Simulation summary

tetragonal ordered In0.5Ga0.25Al0.25P [P-4m2, #115] by PET-OMat-S+D3(BJ) (machine-learned potential) => enthalpy of formation -0.33 eV atom⁻¹
cubic AlNiFeRu [F-43m, #216] by revPBE (remark: doubtful: it includes the strain energy of another functional's geometry) => enthalpy of formation -0.36 eV atom⁻¹
orthorhombic Ni3Pt [Cmmm, #65] by PET-OMat-S (machine-learned potential) => enthalpy of formation -0.05 eV atom⁻¹
tetragonal InSc2YN4 [I4/mmm, #139] by DFT-PBEsol => enthalpy of formation -1.37 eV atom⁻¹
Zr3Si5C8 [P3m1] by SevenNet-l3i5 (machine-learned potential) => enthalpy of formation 0.02 eV atom⁻¹
trigonal Ge2InBiTe5 [P-3m1, #164] by DFT (LDA) (remark: doubtful: it includes the strain energy of another functional's geometry) => enthalpy of formation -0.13 eV atom⁻¹
Ta2O5 [Cmmm], started as P2/m by RPBE => enthalpy of formation -2.66 eV atom⁻¹ [expt.: Ta2O5 (β, orthorhombic): formation enthalpy -2045.3 kJ/mol, or -3.0283 eV/atom]
kesterite Ag2ZnGeS4 [I-4] by PET-MAD-S 1.6 (machine-learned potential) => enthalpy of formation -0.51 eV atom⁻¹ [expt.: Ag2ZnGeS4 (phase not stated): formation enthalpy -448.9 kJ/mol (298.15 K, from equilibrium with GeS, Ge and ZnS, extrapolated from about 500 K, EMF of galvanic cells)]
trigonal Cr2Ti4CN [P-3m1, #164] by PET-OMat-S (machine-learned potential) => enthalpy of formation -0.52 eV atom⁻¹
monoclinic ordered Cd0.75Zn0.25S [Pm, #6] by DFT-PBEsol => enthalpy of formation -0.66 eV atom⁻¹
CoPd3Ni2Si3 [P3m1] by DFT (LDA) (remark: doubtful: it includes the strain energy of another functional's geometry) => enthalpy of formation -0.27 eV atom⁻¹
PbSi5C6 [P3m1] by DFT-PBE => enthalpy of formation 0.17 eV atom⁻¹
trigonal ordered Zr0.5Ti0.5 [P-3m1, #164] by DFT-PBE => enthalpy of formation 0.05 eV atom⁻¹
tetragonal ThAs2 [P4/nmm, #129] by DFT-PBEsol => enthalpy of formation -1.06 eV atom⁻¹
orthorhombic MnAgNaO2 [Cccm, #66] by PBE+U => enthalpy of formation -1.22 eV atom⁻¹
tetragonal NbPb2ScO6 [P4/mmm, #123] by SevenNet-l3i5 (machine-learned potential) => enthalpy of formation -2.22 eV atom⁻¹
orthorhombic Hf2InLiO6 [Pmm2, #25] by MACE-MPA-0 (machine-learned potential) => enthalpy of formation -2.77 eV atom⁻¹
rhombohedral PbSiC2 [R3m, #160] by PET-MAD-S 1.6+D3(BJ) (machine-learned potential) => enthalpy of formation 0.82 eV atom⁻¹
trigonal NiPdCo [P-3m1, #164] by MACE-MPA-0 (machine-learned potential) => enthalpy of formation 0.10 eV atom⁻¹
Zr2Lu2O7 pyrochlore by r2SCAN+D3(BJ) => enthalpy of formation -3.75 eV atom⁻¹
tetragonal RuCaPbO4 [I4mm, #107] by MACE-MPA-0 (machine-learned potential) => enthalpy of formation -1.65 eV atom⁻¹
tetragonal Cr2MgO4 [I41/amd, #141] by DFT-PBEsol => enthalpy of formation -2.24 eV atom⁻¹ [expt.: Cr2MgO4 (Fd-3m): formation enthalpy -426.3 kcal/mol (298 K)]
rhombohedral ZnYPO [R-3m, #166] by MACE-MPA-0 (machine-learned potential) => enthalpy of formation -1.93 eV atom⁻¹
TiTaNb2N4 [P4/mmm] by SevenNet-0 (machine-learned potential) (remark: doubtful: it relaxed to a cell whose proportions differ from the given one's by over 8%) => enthalpy of formation -1.15 eV atom⁻¹